Simulation summary

With HSE06, we obtain for monoclinic ZnWO<sub>4</sub> (remark: the highest of several in any direction) an ω<sub>LO</sub>(Γ) of 926 cm^-1.

With r2SCAN0, we obtain for 1T-ZrSe<sub>2</sub> (remark: the highest of several in any direction) an ω<sub>LO</sub>(Γ) of 275 cm^-1.